DFT results

According to optB88-vdW//rev-vdW-DF2, the reaction Mo(PhEt)* + O* → Mo(cyclo[C(CHCH3)CHCHCHCHCH])* + OH* on Mo(321) (PhEt: ethylbenzene) (remark: the same calculation in rev-vdW-DF2 missed its lab check) has an E_act vs. separately adsorbed reactants of 1.74 eV.

According to r2SCAN+rVV10//rev-vdW-DF2, the reaction CHCHCCHCHO* + O* → CCHCCHCHO* + OH* on Ru(0001) (remark: the same calculation in rev-vdW-DF2 missed its lab check) has an E_act vs. separately adsorbed reactants of 1.58 eV.

According to rev-vdW-DF2, *RhCl(PF₃)₂ + *Al → *Rh(PF₃)₂ + *AlCl on Rh(111) (remark: this method missed its lab check) has an E_act vs. separately adsorbed reactants of 0.05 eV.